Calculated properties

* Sc$_3$Al$_2$AgSe$_8$ (R3m): PBEsol calculated band gap 0.2 eV
* LiAg3O2 (Pn-3m): PBEsol calculated band gap 0.0 eV
* Ba2Cd3AuGe4 (C222): LDA formation energy -0.5 eV/atom
* NaAlS$_2$ (I-4m2): PBEsol volume 20 Å³/atom
* TiIrRhPt (Pmmm), ε_[100] = -1.5%, uniaxial: r2SCAN calculated band gap 0.0 eV
* AsSBr (P-1), 2 GPa: optB88-vdW volume 24 Å³/atom
* Ta2FeCoNi4 (Cmmm): r2SCAN formation energy -0.2 eV/atom
* CaHgF$_4$ (P4/mmm): PET-OMAD-S (machine-learned potential) shear modulus (Hill average) 13.70 GPa, Young's modulus (Hill average) 39.06 GPa, highest zone-centre vibration of the computed cell 367.4 cm⁻¹, Poisson's ratio (Hill average) 0.426, longitudinal speed of sound in a polycrystal 4.082 km/s, transverse speed of sound in a polycrystal 1.465 km/s
* RaAu$_2$Br$_6$ (Immm): PBEsol volume 31 Å³/atom
* La$_2$CuAl$_7$ (P4mm): r2SCAN phonon-limited resistivity at 300 K 35 μΩ cm
* Y$_2$PdZnO$_6$ (R-3): BEEF-vdW formation energy -2.2 eV/atom
* HfCuAl (P-6m2): SevenNet-l3i5 (machine-learned potential) bulk modulus 130 GPa
* MnCu$_2$Al$_3$ (Cmmm): PBEsol longitudinal speed of sound in a polycrystal 6.122 km/s, transverse speed of sound in a polycrystal 3.324 km/s, elastic Debye temperature 474.4 K
* WVCSi (Pmm2): PET-MAD-S 1.6 (machine-learned potential) volume 13 Å³/atom
* Mg2HgZn2S5 (I-4m2), at 1.5 GPa: PBEsol volume 21 Å³/atom
* GeSbSe$_3$ (R-3): HSE06+D3(BJ) volume 25 Å³/atom
* Hf2NbV5S12 (P1), +3.6% biaxial strain in the (001) plane, other dimensions held: r2SCAN lowest optical phonon at the zone centre (negative if imaginary) 64.26 cm⁻¹
* MgZnO2 (I41/amd), -1.5% biaxial strain in the (001) plane: PBEsol volume 9 Å³/atom
* CsLaSeTe (R3m): r2SCAN lattice constant a 4.616 Å, lattice constant c 26.01 Å, density 4.964 g/cm³, mean distance to the nearest neighbour 3.272 Å
* K$_2$La$_2$SSe$_3$ (P3m1): DD-r²SCANH calculated smallest direct gap 4.172 eV
* BaHfBi2 (R-3m), +1% biaxial strain in the (0001) plane: PBEsol volume 33 Å³/atom
* ZrNbTi$_2$N$_4$ (Pmm2): AM05 density of states within about 0.2 eV of the Fermi level 0.447 states/eV per atom
* TiCu$_2$Ge (P4/mmm): OFR2 density of states within about 0.2 eV of the Fermi level 0.601 states/eV per atom, mean Fermi velocity 3.543 10⁵ m/s
* RuAl$_2$ (I4/mmm), ε_[001] = +1.5%, uniaxial: N12 lowest optical phonon at the zone centre (negative if imaginary) 233.3 cm⁻¹
* Mg$_4$Zn$_3$CdIn$_4$ (P-43m): HSE06 bulk modulus 45 GPa
* Tl2HgSiSe4 (I-42m), +1.2% shear strain between [110] and [001]: MVS calculated band gap 1.2 eV
* SrMg$_2$N$_2$ (P-3m1): PBEsol mean lattice thermal conductivity at 300 K 10.30 W/(m K), lattice thermal conductivity across the c axis at 300 K 11.64 W/(m K), lattice thermal conductivity along the c axis at 300 K 7.634 W/(m K), mean lattice thermal conductivity at 300 K with a single isotope of each element 10.46 W/(m K)
* ZrAuZn4 (P6/mmm): mBEEF (remark: doubtful: it includes the strain energy of another functional's geometry) formation energy -0.3 eV/atom
* BaTaO3 (Pm-3m): HSE06 density of states within about 0.2 eV of the Fermi level 0.192 states/eV per atom
* BaHfV$_2$O$_8$ (P-3m1), +1% (10-10) biaxial strain: r2SCAN (remark: without LO-TO splitting) highest zone-center phonon frequency 986 cm-1
* Pb3MgSe2Te2 (R3m), +2% biaxial strain in the (10-10) plane, other dimensions held: DSH+SOC calculated smallest direct gap 0.746 eV
* Na$_4$Be$_4$AsP$_3$ (I4mm): HSE06 calculated band gap 2.2 eV